Calculations on K2MgSiO4 in Pca21 with r2SCAN yield an electron band mass of 0.46 m0.